Computed values

compound & system & functional & remark & Arrhenius activation energy at 250 °C, relative to the adsorbed state [eV] & log10 of the forward rate constant from the adsorbed state (s⁻¹) at 250 °C & log kb (base 10, backward reaction, s⁻¹) at 250 °C & lg of the reactive collision probability at the surface at 250 °C \\
\hline
amorphous SiO2 with 4.1 OH per nm² & reaction O-H* + HfCp2Cl2 → O-Hf(C5H5)2Cl* + HCl (HfCp2Cl2 = dichlorobis(cyclopentadienyl)hafnium) at a full inhibitor layer of bis(dimethylamino)dimethylsilane (bound by SiMe2(NMe2)2 + H* → SiC4H12N* + C2H7N; 2.1 per nm²), less one molecule per cell,, 1.45 nm² cell, gas at 10 Pa & transition-state theory on optB88-vdW//r²SCAN+rVV10 & not checked against measurements; one patch of a glass that a learned potential made; the reference layer relaxed to a lower form; the slab has a lower form; with estimated vibrations & 1.15 & 0.6 & 7.1 & -7.4 \\